Simulation summary

According to MACE-MPA-0 (machine-learned potential), the (110) surface of RbAu [Pm-3m] (8.9 Å film) has a γ_surf of 0.18 J m-2. According to DFT (PBEsol), a (1 0 0) slab of RuNi3 [Pmmn] (thickness t = 6.2 Å) has a work function of 5.24 eV. According to DFT (PBEsol), Sc2InCu3O6 [C2/m] has a highest Γ-point phonon frequency of the simulation cell of 678.8 cm^-1 and an E_mix (ref. ScCuO2 and InCuO2, both R-3m) of 22.59 meV atom⁻¹. At the DFT (PBEsol) level, a neutral Ru vacancy (next to 2 Ge, 6 Ru and 5 Si) in Ru4GeSi3 [R3] (32-atom cell, from the pure elements) shows a formation energy of 1.35 eV. According to PBE+D3(BJ), a free-standing 2D crystal of ZrTiSe4 [P2/m] (3-layer stack) has an average nearest-neighbor distance of 2.586 angstrom, a height difference Δz between the highest and lowest atoms of 15.15 angstrom and an average interlayer spacing of 5.970 angstrom. At the PBEsol+D3(BJ) level, a neutral Al vacancy in SrAlGeH [P3m1] (36-atom cell, from the pure elements) (remark: doubtful: it includes the strain energy of another functional's geometry) shows a formation energy of 2.98 eV. According to rev-vdW-DF2, a sheet of VSe2 [P-3m1] (3 layers) has a DOS within ~0.2 eV of E_F of 0.794 states/eV per atom. According to revPBE, SrPbZrTiO6 [I-4] (remark: doubtful: it includes the strain energy of another functional's geometry) has an E_form of -2.72 eV atom⁻¹. According to PET-MAD-S 1.6 (machine-learned potential), a (1 1 0) slab of Cd2SSe [P4/mmm] (thickness t = 13.8 Å) has a γ_surf of 0.31 J m-2. According to PBE+D3(BJ), a free-standing 2D crystal of HfSn2S6 [C2/m] (1-layer) has an energy of cleavage of 0.33 J m-2. At the rigid-ion Morse (force field) level, the (010) surface of ZrGeO4 [Cmmm] (10.1 Å film) shows a γ_surf of 2.19 J m-2. At the PET-OMat-S (machine-learned potential) level, TaNbW2Se8 [Pmm2] (remark: doubtful: it includes the strain energy of another functional's geometry) shows an E_form of -0.66 eV atom⁻¹. According to DFT-LDA, a sheet of Ga3TeSe2 (remark: doubtful: it includes the strain energy of another functional's geometry) has a ΔE_mix vs. isostructural 2D GaTe and 2D GaSe of 8.130 meV atom⁻¹. At the DFT (PBEsol) level, a (11-20) slab of α-silver aluminum oxide (thickness t = 8.7 Å) shows an electron affinity of 3.98 eV. According to PBE+D3(BJ), a free-standing 2D crystal of ZrTiSe3Te [Pm] (2-layer stack) (remark: doubtful) has a DOS within ~0.2 eV of E_F of 0.252 states/eV per atom. According to PBEsol+U, P substituting for Te (site 4 of 5) in Pb4Zn2SeTe5 [Pm] (20% P) (remark: doubtful) has a net spin magnetization integrated over the cell of 0.058 Bohr magnetons and a largest single-site spin moment (m_max) of 0.013 Bohr magnetons.